{"compound": "La2AuSi", "space_group": "Pmmm", "method": "HSE06", "energy of formation [eV/atom]": -0.70}
{"compound": "AlBiS2", "space_group": "P2/c", "method": "PET-OMat-S (machine-learned potential)", "energy of formation [eV/atom]": -0.74}
{"compound": "BaMg₂Au₂", "space_group": "I4/mmm", "method": "r2SCAN", "energy of formation [eV/atom]": -0.65}
{"compound": "TaSi₄C₅", "space_group": "P3m1", "method": "r2SCAN", "energy of formation [eV/atom]": -0.19}
{"compound": "TaCo2In", "space_group": "Fm-3m", "method": "PBEsol", "energy of formation [eV/atom]": -0.14}
{"compound": "Nb₂VMoC₄", "space_group": "R3m", "method": "HSE06", "energy of formation [eV/atom]": -0.42}
{"compound": "Sm₆ZnCu₂Al₃", "space_group": "Cmmm", "method": "PET-OMat-S (machine-learned potential)", "energy of formation [eV/atom]": -0.31}
{"compound": "PdNiGeSi", "space_group": "Pmc21", "method": "PBEsol", "energy of formation [eV/atom]": -0.50}
{"compound": "Fe5Rh", "space_group": "C2/m", "method": "HSE06", "energy of formation [eV/atom]": -0.21}
{"compound": "LaAlGe", "space_group": "P6/mmm", "method": "vdW-DF-C09", "remark": "doubtful: it includes the strain energy of another functional's geometry", "energy of formation [eV/atom]": -0.60}
{"compound": "NbPtCu₂", "space_group": "P4/mmm", "method": "r2SCAN", "energy of formation [eV/atom]": -0.02}
{"compound": "Ga2S2Se", "space_group": "I41md", "method": "WC", "energy of formation [eV/atom]": -0.64}
{"compound": "In3Ga3Sb2As3P", "space_group": "Cm", "method": "r2SCAN", "energy of formation [eV/atom]": -0.30}
{"compound": "NbMo₂Al", "space_group": "Ama2", "method": "PET-MAD-S 1.6 (machine-learned potential)", "energy of formation [eV/atom]": -0.26}
{"compound": "AgCu2PSe4", "space_group": "I-42m", "method": "PBEsol", "energy of formation [eV/atom]": -0.12}
{"compound": "CaLa₂CuAl₃Ge₂", "space_group": "Amm2", "method": "AM05", "energy of formation [eV/atom]": -0.56}